Computed values

amorphous 4:1:1 indium-gallium-zinc oxide, O atom (neighbours Ga at 1.86 Å (which has 4 O), Ga at 1.90 Å (4 O), In at 2.19 Å (5 O); 2.61 Å from the defect) at interstitial H (charge -1; as H on metal; nearest metals Zn at 1.7 Å, Ga at 1.7 Å, Zn at 2.3 Å, Zn at 2.7 Å and Ga at 3.1 Å) / r2SCAN meta-GGA (remark: such values missed their lab check; a learned potential made the glass; usually not the lowest form at this charge) / quadrupole coupling C_Q of ¹⁷O 5.81 MHz / field-gradient asymmetry η 0.15
clean AlN(10-10), reaction GaH(g) → GaH* (adsorption of a growth species), 1.23 nm² cell / RPBE//r2SCAN+rVV10 (remark: not checked against measurements) / adsorption energy (negative if bound) -1.79 eV
gaseous bis(ethylcyclopentadienyl)magnesium (Mg(EtCp)2), Mg atom (bonded to 10 C), free molecule / RPBE ΔSCF on r2SCAN+rVV10 geometries (remark: its lab check passed, but lacked some of these elements) / core-level Mg 2p3/2 binding-energy shift (relative to Mg bonded to 10 C in gaseous MgCp2) -0.30 eV
F substituting for O in amorphous Al2O3 sandwiched between Ru(0001) electrodes, 2.4 Å from the terminating plane of the electrode at interface 1, local bonding 2 Al + 1 Ru, density per area 10.5×10¹³ cm⁻² / LAK (remark: one site in one model; not checked against measurements) / formation energy at the electrode's Fermi level (against F2 molecules and O2 molecules) 0.07 eV
free-standing (001) slab of polar orthorhombic (Pca21) HfO2 with 6 cation layers, polar direction c, O → 2 F exchanges at a density of 1 per 26 Å² per surface, face signs follow the as-cut polarization / LDA on r2SCAN+rVV10 geometries (remark: not checked against measurements; the film left that phase as it relaxed, and what it became depends on the search) / excess energy per surface area (mean of both faces, relative to the crystal and free HF and H2O at 0 K) 0.127 J/m² / energy relative to the bulk monoclinic (P21/c) phase and free HF and H2O at 0 K 83.1 meV per cation / vacuum level at the polarization's positive face minus that at its negative face -0.14 eV
anion dissociation (MoCl2(NH2)⁻ → MoCl(NH2)⁻ + Cl, gas phase) / ωB97M-V//ωB97X-D3(BJ) (remark: not checked against measurements; a ground state's spin is unsure) / dissociation energy at 0 K 4.64 eV
gas-phase reaction Ta(nPr)F4 → TaF4 + nPr / ωB97M-V//PBE0-D3(BJ) / bond dissociation enthalpy at 298 K 275.7 kJ/mol / Gibbs energy of reaction at 298 K and 1 bar 220 kJ/mol / Gibbs energy of reaction at 500 K and 1 bar 181 kJ/mol / Gibbs energy of reaction at 700 K and 1 bar 143 kJ/mol
tetragonal Bi8INi8S [P4], r2SCAN-optimized geometry / r2SCAN + SOC / ballistic conductance per area (across the (001) plane) 0.404 ×10¹⁵ S/m² / ballistic conductance per area (across the (100) plane) 0.130 ×10¹⁵ S/m² / ballistic conductance per area (across the (110) plane) 0.138 ×10¹⁵ S/m² / ballistic conductance per area (across the (101) plane) 0.376 ×10¹⁵ S/m² / ballistic conductance per area (across the (111) plane) 0.353 ×10¹⁵ S/m²